Crystal; Symmetry; System; Theory; Remark; Result
SiMnSe4; C2/m; -; rVV10; -; "density of states N(E) averaged over approximately EF ± 0.2 eV 0.241 states/eV per atom; near-EF spin polarization -9.53 %; G_VRH 20.76 GPa; VRH Young's modulus 53.26 GPa; largest local spin magnetic moment μ_spin 2.846 μB; VRH Poisson's ratio 0.283"
GaMo2Si; P6_3/mmc; -; DFT-PBEsol; -; density of states N(E) averaged over approximately EF ± 0.2 eV 0.613 states/eV per atom
Cu3Co2Zr3; P-62m; -1.5% uniaxial strain along [0001]; DFT (r2SCAN); -; "density of states N(E) averaged over approximately EF ± 0.2 eV 0.803 states/eV per atom; total energy per atom referenced to zero strain 0.852 meV/atom; uniaxial stress σ (positive in tension) -1.566 GPa"
Pt2SiGe2; R3m; -; SCAN; -; density of states N(E) averaged over approximately EF ± 0.2 eV 0.440 states/eV per atom
Ta3Sc; Fm-3m; -; DFT-PBEsol; -; "density of states N(E) averaged over approximately EF ± 0.2 eV 1.575 states/eV per atom; average Fermi velocity 4.018 10⁵ m/s"
PbOsF6; R-3m; -; SCAN+rVV10; doubtful: the average over energy may be far from the value at the Fermi level itself, and can even change the other way; density of states N(E) averaged over approximately EF ± 0.2 eV 0.900 states/eV per atom
Ta2Mn2CSi2; I4/mmm; -; DFT-PBEsol; -; "density of states N(E) averaged over approximately EF ± 0.2 eV 0.693 states/eV per atom; near-EF spin polarization -24.51 %; G_VRH 121.8 GPa; VRH Young's modulus 311.1 GPa; stiffness matrix element C11 417.1 GPa; stiffness matrix element C12 183.4 GPa"
Nb4B2TiSe; P-6m2; -; DFT-PBEsol; -; density of states N(E) averaged over approximately EF ± 0.2 eV 0.694 states/eV per atom